Relaxed structures from a DFT study of a Si vacancy near the interface of HfSiO4 on Si(001)

They can include metastable forms and reference structures, such as a clean host or a free molecule. Learned potentials proposed many of the starting structures, and made any amorphous part.

A periodic cell (H4Hf19O88Si122, charge -1, net moment 1 μB), relaxed in r2SCAN:
233
Lattice="10.8885 0 0 0 10.8885 0 -1.2979 0.0441 32.6726" pbc="T T T"
O 9.311 1.421 0.144
O 1.268 3.921 0.079
O 3.648 6.81 0.086
Si 4.876 5.756 0.426
Si 5.662 10.223 0.409
Si 0.302 5.201 0.466
Si 8.16 2.487 0.635
Si 7.485 8.637 0.618
Si 10.408 0.334 0.704
Si 2.588 7.915 0.709
Si 2.343 2.864 0.758
Si 6.537 1.214 1.759
Si 9.386 4.16 1.751
Si 6.513 6.852 1.792
Si 3.893 9.513 1.847
Si 3.911 4.133 1.911
Si 9.243 9.553 1.891
Si 1.108 1.394 2.063
Si 1.159 6.713 2.062
Si 7.955 5.478 3.11
Si 5.265 2.669 3.163
Si 10.622 8.16 3.24
Si 7.914 0.012 3.29
Si 10.648 2.829 3.312
Si 5.187 8.136 3.282
Si 2.542 10.871 3.255
Si 2.571 5.417 3.391
Si 6.638 4.066 4.525
Si 3.894 1.368 4.608
Si 9.294 1.402 4.624
Si 9.266 6.801 4.597
Si 1.154 9.503 4.598
Si 6.568 9.512 4.638
Si 1.156 4.087 4.707
Si 3.894 6.809 4.712
Si -0.199 0.015 5.951
Si 2.528 2.698 6.011
Si 7.96 2.749 5.99
Si 5.291 5.413 5.97
Si -0.229 5.473 6
Si 2.504 8.174 6.021
Si 7.938 8.157 5.995
Si 5.237 10.892 6.004
Si 3.908 4.075 7.345
Si 9.332 9.533 7.325
Si 1.165 1.338 7.369
Si 6.625 1.366 7.36
Si 9.33 4.088 7.377
Si 1.145 6.809 7.376
Si 6.608 6.784 7.379
Si 3.872 9.536 7.383
Si -0.179 2.718 8.736
Si 5.259 2.718 8.713
Si 2.537 5.438 8.713
Si 7.973 5.438 8.749
Si -0.2 8.192 8.715
Si 5.236 8.156 8.742
Si 8.005 10.89 8.727
Si 2.52 10.888 8.761
Si 9.381 1.346 10.129
Si 3.912 1.373 10.092
Si 1.213 4.062 10.106
Si 6.605 4.065 10.1
Si 3.868 6.793 10.121
Si 9.342 6.827 10.077
Si 1.156 9.515 10.121
Si 6.617 9.539 10.088
Si 7.952 2.675 11.45
Si -0.16 5.467 11.41
Si 7.981 8.175 11.446
Si 5.267 0.026 11.464
Si 2.614 2.731 11.502
Si 5.222 5.402 11.47
Si 2.508 8.166 11.5
Si -0.119 10.889 11.542
Si 9.358 4.077 12.696
Si 6.608 6.779 12.763
Si 9.317 9.539 12.844
Si 3.902 9.555 12.827
Si 1.385 1.308 12.911
Si 6.56 1.399 12.891
Si 1.153 6.785 12.871
Si 3.99 4.009 12.952
Si -0.128 2.707 13.98
Si 7.951 5.374 14.066
Si 5.259 8.172 14.117
Si 2.564 5.425 14.211
Si -0.264 8.15 14.212
Si 7.894 10.859 14.207
Si 5.165 2.53 14.45
Si 2.782 10.87 14.477
Si 9.348 1.443 15.317
Si 1.092 4.064 15.429
Si 6.637 4.059 15.523
Si 3.905 6.854 15.546
Si 9.091 6.862 15.457
Si 1.147 9.509 15.522
Si 6.419 9.595 15.631
Si 4.5 0.026 16.463
Si -0.481 5.331 16.608
Si -0.149 0.191 16.681
Si 5.669 5.856 16.695
Si 8.366 3.01 16.765
Si 7.254 7.634 16.851
Si 2.729 8.433 16.874
Si 1.961 2.45 16.975
O 9.418 4.196 17.27
O 0.81 1.311 17.504
O 3.73 9.688 17.472
O 0.343 6.21 17.702
H 9.91 10.343 17.666
O 4.887 1.006 17.778
O 8.138 2.091 18.069
H 5.319 5.515 18.1
O 2.263 3.078 18.438
O 2.296 7.99 18.412
O 7.541 7.627 18.473
Hf 0.543 7.215 19.33
Si 4.563 1.063 19.369
O 2.962 0.658 19.593
O 9.846 8.597 19.745
O -0.432 0.519 19.84
Hf 8.726 1.798 19.926
Hf 3.162 9.433 19.86
Hf 1.369 2.113 19.973
O 9.72 5.941 19.965
O 4.925 2.479 20.052
O -0.247 3.305 20.134
O 7.398 0.449 20.211
O 1.191 9.312 20.165
O 5.098 10.591 20.227
O 4.128 5.099 20.26
Hf 8.168 7.355 20.311
O 8.199 3.709 20.433
O 1.728 6.284 20.535
Si -0.311 9.898 20.455
O 3.958 7.785 20.632
Si 9.599 4.452 20.689
Si 4.12 3.616 20.932
Si 3.292 6.306 20.963
O 2.593 3.156 21.103
O 7.514 9.067 21.192
Si 6.495 10.429 21.32
O 6.959 6.287 21.592
O 1.26 1.026 21.907
O -0.655 9.917 22.03
O 3.034 9.854 22.006
O 9.22 1.686 22.09
O 9.844 4.795 22.261
O 9.186 7.429 22.327
O 4.878 3.849 22.387
O 5.616 9.319 22.475
O 6.779 0.632 22.551
O 3.438 6.321 22.555
Si 2.556 0.368 22.703
O 3.753 1.385 22.917
Si 7.893 1.694 23.089
Hf 7.222 8.1 23.113
Hf 3.981 8.178 23.142
Hf 6.459 5.108 23.239
Si 9.55 6.095 23.192
Hf -0.292 0.425 23.286
O 7.223 3.141 23.353
O 5.637 7.037 23.778
O 1.961 8.025 23.936
O 8.138 5.935 24.013
O 1.755 0.062 24.095
Hf 4.576 2.712 24.124
O -0.063 6.216 24.155
O 8.766 0.993 24.319
O 7.716 9.173 24.635
Si 1.257 6.842 24.825
O -0.327 10.038 24.916
O 5.692 1.348 24.959
O 5.57 4.454 25.119
O 3.912 9.154 25.052
O 2.347 5.696 25.199
O 3.014 3.159 25.269
Hf 1.693 9.449 25.666
Hf 8.779 10.325 25.763
O 0.896 7.71 26.146
Si 2.497 4.408 26.163
Si 5.863 1.109 26.525
Si 4.483 9.242 26.576
O 7.384 0.681 26.922
O 9.782 1.168 26.933
O 1.047 4.247 26.908
O 5.002 10.72 26.945
O 5.613 8.152 26.996
Hf 5.677 4.432 27.143
O 1.152 10.612 27.186
O 5.557 2.502 27.257
O 3.558 4.627 27.409
O 3.13 9.1 27.442
O 8.944 9.186 27.383
O 7.599 4.696 27.694
Si 0.163 0.76 27.793
O 1.101 1.993 28.367
O 5.176 6.128 28.6
Si 5.772 7.642 28.553
Hf 8.371 1.079 28.664
Hf 0.579 4.076 28.75
O 9.545 3.195 28.858
Si 8.621 4.587 28.944
O 7.355 7.671 28.94
Si 8.449 8.882 28.881
O 3.529 0.831 29.004
O -0.946 5.599 29.026
O -0.618 0.289 29.171
Si 2.298 1.677 29.528
O 4.881 8.555 29.524
O 7.815 10.249 29.466
O 5.225 3.788 29.559
O 1.598 5.695 29.623
Hf 3.333 9.768 29.618
Hf 3.672 5.028 29.673
O 7.152 2.066 29.773
O 2.394 3.288 29.849
O -1.112 8.488 29.802
O 1.605 8.757 29.877
O 7.705 4.552 30.293
Si 6.539 3.396 30.424
Hf 0.159 6.99 30.373
O 1.583 0.636 30.561
Hf 0.192 10.075 30.709
O 3.866 10.234 31.529
O 3.983 5.376 31.564
O -0.925 6.058 31.718
H 6.626 8.271 31.926
O 6.16 3.186 31.974
O 0.44 8.391 32.031
O -0.993 10.767 32.059
H 1.74 2.203 32.331

A periodic cell (H4Hf19O88Si122), relaxed in r2SCAN:
233
Lattice="10.8885 0 0 0 10.8885 0 -1.2979 0.0441 32.6726" pbc="T T T"
O 9.312 1.419 0.147
O 1.272 3.918 0.083
O 3.655 6.808 0.099
Si 4.88 5.751 0.423
Si 5.664 10.219 0.404
Si 0.306 5.198 0.462
Si 8.161 2.486 0.633
Si 7.489 8.633 0.613
Si 10.41 0.331 0.703
Si 2.589 7.912 0.706
Si 2.347 2.857 0.754
Si 9.392 4.156 1.749
Si 6.54 1.208 1.757
Si 6.519 6.847 1.787
Si 3.896 9.509 1.846
Si 3.917 4.124 1.908
Si 9.247 9.548 1.889
Si 1.111 1.389 2.062
Si 1.163 6.708 2.061
Si 7.961 5.472 3.106
Si 5.269 2.66 3.163
Si 10.626 8.153 3.237
Si 7.917 0.005 3.285
Si 10.652 2.825 3.309
Si 5.192 8.13 3.276
Si 2.545 10.865 3.252
Si 2.575 5.41 3.386
Si 6.645 4.059 4.521
Si 3.898 1.357 4.609
Si 9.3 1.394 4.617
Si 9.272 6.793 4.595
Si 1.161 9.495 4.595
Si 6.574 9.504 4.632
Si 1.162 4.08 4.702
Si 3.902 6.801 4.705
Si -0.194 0.008 5.944
Si 2.532 2.691 6.006
Si 7.967 2.74 5.984
Si 5.298 5.405 5.964
Si -0.222 5.464 5.996
Si 2.513 8.164 6.017
Si 7.943 8.15 5.989
Si 5.243 10.878 6.002
Si 3.913 4.069 7.337
Si 9.338 9.527 7.316
Si 1.171 1.328 7.362
Si 6.628 1.358 7.351
Si 9.339 4.075 7.372
Si 1.154 6.8 7.369
Si 6.618 6.773 7.373
Si 3.885 9.515 7.387
Si -0.169 2.707 8.735
Si 5.264 2.714 8.702
Si 2.547 5.431 8.709
Si 7.984 5.429 8.741
Si -0.195 8.182 8.702
Si 2.529 10.876 8.748
Si 8.006 10.881 8.715
Si 5.251 8.13 8.753
Si 9.38 1.332 10.117
Si 3.92 1.365 10.076
Si 1.227 4.056 10.102
Si 6.608 4.061 10.089
Si 3.878 6.764 10.139
Si 9.356 6.814 10.066
Si 1.166 9.502 10.101
Si 6.637 9.523 10.086
Si 7.966 2.687 11.431
Si -0.14 5.465 11.404
Si 8.004 8.156 11.445
Si 5.265 10.9 11.441
Si 2.616 2.709 11.495
Si 5.244 5.372 11.503
Si 2.518 8.165 11.49
Si -0.12 10.867 11.513
Si 9.358 4.095 12.686
Si 6.617 1.341 12.845
Si 6.606 6.796 12.776
Si 9.373 9.494 12.837
Si 3.902 9.561 12.818
Si 1.365 1.286 12.873
Si 1.179 6.78 12.865
Si 3.977 3.965 12.986
Si -0.148 2.683 13.94
Si 7.978 5.411 14.066
Si 5.26 8.203 14.128
Si 2.631 5.471 14.221
Si -0.186 8.15 14.248
Si 7.929 10.802 14.159
Si 2.755 10.881 14.437
Si 5.35 2.562 14.461
Si 9.332 1.409 15.269
Si 1.046 4.149 15.309
Si 9.099 6.905 15.48
Si 6.721 4.12 15.59
Si 3.94 6.894 15.59
Si 1.256 9.483 15.601
Si 6.391 9.684 15.607
Si 4.73 0.686 16.014
Si -0.149 0.157 16.603
Si -0.515 5.344 16.64
Si 5.699 5.899 16.732
Si 8.4 2.955 16.77
Si 7.246 7.719 16.877
Si 2.829 8.42 17.045
Si 1.548 2.765 17.089
O 0.807 1.352 17.331
O 9.495 4.105 17.257
O 4.723 1.178 17.631
H 9.942 10.373 17.656
O 0.313 6.137 17.756
O 3.786 9.508 17.82
O 8.158 2.036 18.056
H 5.355 5.552 18.136
O 2.235 7.784 18.441
O 2.104 3.195 18.486
O 7.535 7.702 18.481
Si 4.484 1.106 19.259
Hf 0.529 7.182 19.389
O 2.894 0.725 19.551
O 9.85 8.603 19.75
O -0.394 0.536 19.834
Hf 3.195 9.425 19.819
Hf 8.734 1.784 19.946
O 4.875 2.519 19.957
O 9.666 5.934 19.969
Hf 1.364 2.122 20.148
O 1.207 9.309 20.108
O 7.397 0.452 20.187
O -0.258 3.315 20.183
O 5.071 10.669 20.153
O 4.091 5.123 20.26
Hf 8.156 7.39 20.334
O 8.175 3.688 20.411
Si -0.279 9.901 20.44
O 1.661 6.251 20.646
Si 9.556 4.455 20.707
O 3.885 7.782 20.707
Si 4.149 3.637 20.921
Si 3.241 6.29 21.021
O 2.62 3.19 21.162
O 7.502 9.105 21.189
Si 6.463 10.467 21.296
O 6.948 6.312 21.585
O 1.26 1.059 21.97
O -0.611 9.928 22.015
O 3.021 9.887 22.034
O 9.21 1.68 22.088
O 9.778 4.808 22.276
O 9.171 7.459 22.324
O 4.929 3.842 22.358
O 5.589 9.359 22.433
O 6.75 0.685 22.518
O 3.446 6.285 22.605
Si 2.561 0.373 22.762
O 3.744 1.408 22.949
Si 7.88 1.714 23.091
Hf 7.196 8.149 23.112
Hf 3.949 8.19 23.12
Si 9.525 6.126 23.198
Hf -0.309 0.41 23.32
Hf 6.451 5.142 23.253
O 7.243 3.173 23.367
O 5.626 7.079 23.766
O 1.948 8.028 23.933
O 8.116 5.99 24.025
O 1.736 0.074 24.139
Hf 4.596 2.734 24.127
O -0.076 6.229 24.143
O 8.749 0.993 24.315
O 7.669 9.217 24.638
Si 1.247 6.841 24.821
O -0.355 10.021 24.923
O 5.714 1.371 24.954
O 3.902 9.16 25.043
O 5.566 4.488 25.114
O 2.331 5.692 25.193
O 3.031 3.168 25.271
Hf 1.693 9.438 25.688
Hf 8.758 10.333 25.781
O 0.889 7.701 26.148
Si 2.494 4.41 26.162
Si 5.858 1.126 26.524
Si 4.483 9.252 26.562
O 7.373 0.695 26.937
O 9.773 1.164 26.935
O 1.043 4.24 26.904
O 4.992 10.734 26.924
O 5.611 8.165 26.995
Hf 5.671 4.451 27.145
O 5.542 2.52 27.248
O 1.127 10.588 27.206
O 3.55 4.639 27.411
O 3.128 9.108 27.432
O 8.925 9.186 27.388
O 7.592 4.703 27.697
Si 0.151 0.756 27.799
O 1.096 1.989 28.36
O 5.168 6.136 28.596
Si 5.763 7.651 28.552
Hf 8.361 1.087 28.677
Hf 0.573 4.074 28.746
O 9.536 3.198 28.858
Si 8.615 4.592 28.946
O 7.343 7.676 28.95
Si 8.436 8.886 28.89
O 3.53 0.832 28.995
O -0.951 5.602 29.026
O -0.629 0.3 29.182
Si 2.297 1.676 29.517
O 4.869 8.561 29.522
O 7.807 10.254 29.476
O 5.221 3.796 29.56
O 1.592 5.694 29.622
Hf 3.323 9.773 29.615
Hf 3.664 5.032 29.667
O 7.141 2.071 29.784
O 2.389 3.287 29.843
O -1.119 8.491 29.805
O 1.597 8.752 29.872
O 7.701 4.558 30.296
Si 6.532 3.405 30.428
Hf 0.153 6.989 30.363
O 1.588 0.627 30.549
Hf 0.189 10.073 30.703
O 3.862 10.235 31.53
O 3.981 5.373 31.563
O -0.924 6.057 31.719
H 6.633 8.264 31.924
O 6.157 3.195 31.981
O 0.443 8.388 32.031
O -0.985 10.764 32.066
H 1.74 2.192 32.328

A periodic cell (H4Hf19O88Si122), relaxed in r2SCAN:
233
Lattice="10.8885 0 0 0 10.8885 0 -1.2979 0.0441 32.6726" pbc="T T T"
O 1.253 3.954 0.037
O 9.277 1.451 0.124
O 3.626 6.836 0.051
Si 4.855 5.788 0.434
Si 5.667 10.258 0.446
Si 0.283 5.223 0.461
Si 8.131 2.511 0.633
Si 7.476 8.664 0.605
Si 10.378 0.369 0.686
Si 2.325 2.896 0.724
Si 2.58 7.936 0.718
Si 9.368 4.186 1.729
Si 6.524 1.242 1.769
Si 6.5 6.883 1.774
Si 3.884 9.537 1.845
Si 3.888 4.156 1.891
Si 9.235 9.577 1.868
Si 1.092 1.425 2.025
Si 1.149 6.728 2.057
Si 5.241 2.698 3.143
Si 7.939 5.505 3.08
Si 2.522 0.016 3.219
Si 10.612 8.187 3.211
Si 7.911 0.031 3.273
Si 10.636 2.854 3.28
Si 5.179 8.159 3.266
Si 2.56 5.435 3.378
Si 6.62 4.094 4.486
Si 3.867 1.397 4.575
Si 9.288 1.428 4.59
Si 9.252 6.829 4.557
Si 1.143 9.538 4.555
Si 6.563 9.533 4.61
Si 1.14 4.107 4.677
Si 3.886 6.833 4.685
Si -0.205 0.043 5.908
Si 5.22 0.029 5.946
Si 7.944 2.777 5.936
Si 5.282 5.436 5.932
Si 10.643 5.501 5.95
Si 2.509 2.725 5.983
Si 2.493 8.211 5.968
Si 7.931 8.177 5.962
Si 1.145 1.364 7.332
Si 6.602 1.391 7.287
Si 3.894 4.108 7.301
Si 9.308 4.118 7.314
Si 6.605 6.795 7.336
Si 1.129 6.851 7.304
Si 3.869 9.563 7.327
Si 9.333 9.559 7.273
Si 7.982 0.027 8.635
Si 5.257 2.746 8.646
Si 2.52 5.499 8.637
Si 2.518 0.023 8.697
Si -0.217 2.756 8.672
Si 7.972 5.456 8.709
Si -0.208 8.211 8.662
Si 5.234 8.174 8.673
Si 3.907 1.41 10.009
Si 9.325 1.372 10.036
Si 1.164 4.147 9.997
Si 6.605 4.07 10.047
Si 9.338 6.85 10.035
Si 1.173 9.524 10.045
Si 6.64 9.535 9.995
Si 3.864 6.828 10.055
Si 5.28 0.017 11.32
Si 2.562 2.821 11.327
Si 7.942 2.693 11.424
Si 5.239 5.443 11.379
Si -0.171 5.515 11.389
Si 7.979 8.186 11.405
Si -0.174 10.898 11.371
Si 2.529 8.2 11.457
Si 1.28 1.385 12.621
Si 9.34 4.115 12.675
Si 6.571 6.814 12.727
Si 3.953 9.608 12.739
Si 6.569 1.298 12.8
Si 3.913 4.095 12.799
Si 1.178 6.828 12.848
Si 9.355 9.558 12.753
Si -0.111 2.724 13.903
Si 2.851 0.345 14.037
Si 7.896 5.385 14.034
Si 5.301 8.261 14.124
Si 5.043 2.504 14.151
Si 2.602 5.487 14.215
Si -0.158 8.277 14.166
Si 7.901 10.77 14.166
Si 9.345 1.416 15.186
Si 1.364 9.81 15.332
Si 1.252 3.945 15.39
Si 9.226 6.831 15.381
Si 6.531 3.978 15.486
Si 3.948 6.96 15.564
Si 6.585 9.46 15.678
Si -0.375 5.248 16.486
Si -0.117 0.244 16.572
Si 8.383 2.974 16.633
Si 5.696 5.843 16.666
Si 7.417 7.502 16.819
Si 2.772 8.661 16.809
Si 2.01 2.38 17.06
O 9.398 4.201 17.078
O 0.684 1.428 17.469
H 10.042 10.254 17.528
O 3.697 9.878 17.645
O 0.329 6.109 17.679
Si 3.578 0.678 17.8
O 8.308 2.114 18.004
H 5.346 5.499 18.071
O 5.111 1.086 18.213
O 2.058 8.223 18.251
O 2.227 3.114 18.497
O 7.615 7.516 18.485
Hf 0.53 7.194 19.237
O 2.782 0.566 19.331
Si 5.665 1.124 19.727
Hf 8.89 1.895 19.85
O 9.816 8.602 19.771
O -0.39 0.465 19.861
Hf 3.108 9.421 19.869
O 7.216 0.854 19.998
Hf 1.443 2.103 20.036
O 9.748 5.965 20.029
O -0.194 3.308 20.194
O 4.063 7.73 20.166
O 4.249 5.026 20.285
O 1.847 6.237 20.27
Hf 8.161 7.353 20.345
O 1.195 9.189 20.341
O 5.159 2.49 20.405
O 8.273 3.734 20.395
Si -0.289 9.851 20.505
O 5.144 10.606 20.535
Si 9.655 4.478 20.73
Si 3.399 6.341 20.73
Si 4.193 3.608 21.063
O 2.679 3.096 21.166
O 7.422 9.077 21.3
O 6.974 6.259 21.666
Si 6.285 10.2 21.705
O 1.334 0.922 21.927
O 9.237 1.617 22.032
O 3.096 9.736 22.074
O -0.684 9.884 22.071
O 9.851 4.777 22.318
O 3.424 6.488 22.328
O 9.191 7.408 22.405
O 6.826 0.577 22.544
O 4.789 3.908 22.583
Si 2.604 0.262 22.764
O 5.559 9.205 22.784
O 3.785 1.298 23.003
Si 7.952 1.655 23.058
Hf -0.254 0.362 23.32
O 7.293 3.107 23.286
Hf 6.466 5.007 23.321
Si 9.556 6.069 23.259
Hf 7.253 7.932 23.259
Hf 3.921 8.077 23.355
O 5.6 6.899 23.888
O 1.917 7.961 24.029
O 8.134 5.941 24.085
O 1.773 10.859 24.139
Hf 4.492 2.678 24.246
O 8.804 0.964 24.3
O -0.088 6.159 24.259
O 7.731 9.133 24.677
Si 1.224 6.789 24.933
O 5.714 1.342 24.98
O -0.325 9.999 24.96
O 5.592 4.357 25.178
O 2.359 5.657 25.218
O 3.845 9.102 25.186
O 2.931 3.103 25.368
Hf 1.668 9.406 25.769
Hf 8.782 10.316 25.806
Si 2.466 4.393 26.235
O 0.89 7.652 26.259
Si 5.868 1.093 26.551
Si 4.457 9.238 26.691
O 7.386 0.663 26.942
O 9.776 1.169 26.942
O 1.013 4.293 26.964
O 4.979 10.726 26.966
O 5.608 8.163 27.067
Hf 5.673 4.407 27.234
O 1.137 10.622 27.224
O 5.542 2.475 27.287
O 3.55 4.626 27.445
O 8.936 9.164 27.4
O 3.105 9.101 27.55
O 7.596 4.689 27.735
Si 0.154 0.785 27.82
O 1.103 2.012 28.38
O 5.159 6.14 28.647
Si 5.769 7.648 28.626
Hf 8.362 1.09 28.697
Hf 0.565 4.086 28.814
O 9.536 3.192 28.9
Si 8.446 8.879 28.909
O 3.535 0.841 29.022
Si 8.619 4.59 28.989
O 7.357 7.667 28.988
O -0.951 5.599 29.061
O -0.629 0.314 29.19
Si 2.304 1.685 29.543
O 5.227 3.803 29.535
O 7.809 10.252 29.473
O 4.885 8.575 29.586
Hf 3.652 5.045 29.711
O 1.596 5.704 29.659
Hf 3.328 9.791 29.698
O 7.129 2.072 29.787
O -1.104 8.504 29.813
O 2.393 3.294 29.878
O 1.605 8.759 29.932
O 7.693 4.553 30.328
Si 6.518 3.403 30.439
Hf 0.167 7.018 30.412
O 1.587 0.634 30.562
Hf 0.179 10.09 30.732
O 3.988 5.386 31.582
O 3.869 10.288 31.566
O -0.956 6.1 31.724
H 6.6 8.313 31.904
O 6.104 3.197 31.975
O -1.03 10.81 32.032
O 0.401 8.427 32.062
H 1.728 2.238 32.3

A periodic cell (H4Hf19O88Si122, charge +1, net moment 1 μB), relaxed in r2SCAN:
233
Lattice="10.8885 0 0 0 10.8885 0 -1.2979 0.0441 32.6726" pbc="T T T"
O 1.141 3.881 0.086
O 3.537 6.769 0.081
O 9.194 1.378 0.152
Si 0.213 5.188 0.466
Si 4.779 5.735 0.458
Si 5.588 10.207 0.501
Si 8.061 2.461 0.637
Si 10.305 0.301 0.697
Si 7.376 8.593 0.652
Si 2.218 2.829 0.767
Si 2.511 7.888 0.752
Si 9.278 4.14 1.743
Si 6.438 1.203 1.784
Si 6.394 6.822 1.828
Si 3.792 4.098 1.908
Si 3.794 9.48 1.894
Si 9.143 9.516 1.887
Si 0.984 1.356 2.072
Si 1.057 6.683 2.076
Si 7.827 5.425 3.111
Si 5.129 2.631 3.164
Si 10.497 8.114 3.234
Si 10.514 2.79 3.306
Si 5.066 8.091 3.314
Si 2.397 10.82 3.266
Si 7.805 10.858 3.287
Si 2.449 5.368 3.393
Si 6.496 4.022 4.521
Si 3.748 1.326 4.592
Si 9.159 1.363 4.618
Si 9.132 6.758 4.579
Si 1.002 9.451 4.603
Si 6.445 9.478 4.633
Si 1.022 4.04 4.693
Si 3.758 6.759 4.717
Si 10.525 10.85 5.945
Si 2.377 2.643 5.994
Si 7.803 2.693 5.975
Si 5.143 5.356 5.967
Si 10.513 5.42 5.969
Si 2.349 8.11 6.011
Si 7.797 8.104 5.976
Si 5.083 10.847 5.974
Si 1.005 1.281 7.34
Si 6.444 1.32 7.333
Si 3.75 4.014 7.326
Si 9.173 4.043 7.334
Si 3.712 9.492 7.341
Si 9.152 9.485 7.32
Si 0.986 6.737 7.354
Si 6.462 6.735 7.351
Si 5.089 2.662 8.701
Si 10.532 2.658 8.684
Si 2.365 5.35 8.696
Si 7.818 5.378 8.713
Si 5.07 8.111 8.686
Si 10.516 8.12 8.668
Si 2.352 10.825 8.721
Si 7.771 10.825 8.709
Si 9.153 1.311 10.037
Si 3.72 6.74 10.037
Si 9.174 6.766 10.031
Si 3.726 1.308 10.058
Si 1.023 3.963 10.08
Si 6.443 4.017 10.064
Si 0.983 9.44 10.051
Si 6.378 9.473 10.1
Si 7.775 2.623 11.425
Si -0.34 5.389 11.356
Si 5.078 5.397 11.404
Si 2.331 8.067 11.417
Si 7.786 8.097 11.393
Si -0.393 10.797 11.385
Si 2.398 2.589 11.495
Si 4.971 10.839 11.506
Si 9.173 4.045 12.66
Si 9.123 9.459 12.744
Si 1.034 1.112 12.798
Si 6.401 1.281 12.832
Si 3.754 4.052 12.795
Si 0.988 6.707 12.778
Si 6.439 6.755 12.76
Si 3.567 9.44 12.878
Si -0.297 2.656 13.928
Si 7.871 5.41 14.091
Si -0.263 8.235 14.064
Si 5.136 2.75 14.181
Si 2.414 5.421 14.165
Si 5.109 8.177 14.156
Si 7.759 10.769 14.169
Si 1.532 9.914 14.545
Si 9.236 1.329 15.245
Si 1.01 3.966 15.349
Si 3.704 1.445 15.456
Si 3.784 6.832 15.517
Si 9.158 6.872 15.454
Si 6.567 4.057 15.552
Si 6.448 9.453 15.69
Si 0.077 0.087 16.187
Si -0.531 5.191 16.538
Si 2.603 8.674 16.524
Si 5.592 5.873 16.72
Si 1.999 2.399 16.804
Si 8.291 2.854 16.772
Si 4.806 10.789 16.788
Si 7.331 7.542 16.898
O 0.954 1.142 17.082
O 9.274 4.115 17.131
H -0.379 9.877 17.075
O 3.631 9.723 17.3
O 1.476 8.247 17.579
O 0.324 5.797 17.751
O 5.251 0.773 18.125
O 8.19 1.997 18.123
H 5.257 5.459 18.101
O 2.303 2.844 18.332
O 7.669 7.58 18.509
Hf 0.622 7.187 19.038
O 4.064 7.823 19.28
Si 4.766 1.066 19.636
O 10.047 8.618 19.718
O -0.163 0.516 19.787
O 3.176 0.639 19.807
Hf 8.941 1.766 19.949
O 9.834 5.946 20.002
O 2.036 6.303 20.03
Hf 1.574 2.158 20.069
O 1.489 9.273 20.141
O 5.09 2.549 20.197
O -0.076 3.313 20.176
O 7.617 0.436 20.331
O 4.454 5.231 20.306
Si 3.604 6.607 20.266
O 8.372 3.661 20.449
Hf 8.357 7.378 20.357
Hf 3.448 9.425 20.359
Si -0.02 9.88 20.406
O 5.291 10.641 20.548
Si 9.744 4.454 20.718
Si 4.303 3.762 21.01
O 2.755 3.352 21.064
O 7.673 9.06 21.313
Si 6.734 10.457 21.477
O 7.153 6.287 21.645
O 3.688 7.546 21.623
O 1.425 1.124 22.011
O -0.365 9.93 21.985
O 9.408 1.676 22.116
O 9.96 4.81 22.299
O 3.217 9.979 22.324
O 9.363 7.462 22.365
O 4.969 4.007 22.505
O 5.805 9.345 22.649
O 6.973 0.663 22.681
Si 2.692 0.534 22.889
O 3.872 1.576 22.96
Si 8.109 1.724 23.143
Si 9.716 6.125 23.225
Hf 7.397 8.041 23.183
Hf -0.138 0.403 23.321
Hf 6.664 5.073 23.3
O 7.437 3.173 23.392
Hf 4.217 8.328 23.417
O 5.685 6.969 23.778
O 2.21 7.964 24.029
O 8.296 6.023 24.068
O 0.108 6.236 24.177
O 1.861 0.205 24.252
Hf 4.676 2.81 24.278
O 8.969 1.021 24.368
O 7.863 9.168 24.665
Si 1.41 6.839 24.9
O -0.2 9.992 24.938
O 5.706 1.335 25.021
O 5.716 4.486 25.176
O 2.48 5.658 25.221
O 4.001 9.352 25.216
O 3.087 3.143 25.387
Hf 1.778 9.482 25.771
Hf 8.909 10.332 25.812
O 1.028 7.707 26.206
Si 2.558 4.407 26.251
Si 5.949 1.144 26.588
Si 4.554 9.353 26.751
O 7.48 0.705 26.913
O -1.027 1.179 26.966
O 1.095 4.29 26.959
O 5.667 8.224 27.087
O 5.089 10.808 27.144
O 5.666 2.561 27.275
Hf 5.75 4.492 27.25
O 1.186 10.601 27.275
O 9.007 9.178 27.411
O 3.614 4.653 27.482
O 3.178 9.149 27.555
O 7.656 4.753 27.777
Si 0.219 0.785 27.861
O 1.159 2.018 28.413
Si 5.814 7.693 28.646
Hf 8.418 1.108 28.692
O 5.2 6.187 28.666
Hf 0.618 4.1 28.807
O 9.586 3.21 28.91
Si 8.496 8.898 28.913
Si 8.669 4.604 29.031
O 7.401 7.692 29.005
O 3.568 0.859 29.112
O -0.902 5.613 29.092
O -0.586 0.323 29.221
O 5.277 3.843 29.542
O 7.852 10.273 29.463
Si 2.329 1.702 29.609
O 4.926 8.612 29.611
Hf 3.69 5.062 29.723
O 1.634 5.723 29.66
Hf 3.346 9.794 29.722
O 7.166 2.079 29.777
O -1.07 8.51 29.834
O 2.421 3.317 29.92
O 1.621 8.767 29.966
Si 6.552 3.398 30.444
O 7.742 4.538 30.37
Hf 0.187 7.012 30.435
O 1.587 0.657 30.617
Hf 0.193 10.095 30.768
O 3.968 5.373 31.617
O 3.816 10.24 31.62
O -0.947 6.073 31.742
H 6.479 8.23 31.949
O 6.087 3.16 31.964
O 0.378 8.418 32.09
O -1.068 10.773 32.057
H 1.615 2.161 32.348
